- a-SiAlLaON (24.5 at.% Si, 9.1 at.% Al, 2.9 at.% La, 56.5 at.% O and 7 at.% N): HSE06 (remark: a learned potential made the glass) calculated E_gap (incl. tail states) 5.009 eV
- amorphous Al50Si29Ta21 oxide: HSE06 (remark: a learned potential made the glass) calculated E_gap (incl. tail states) 4.982 eV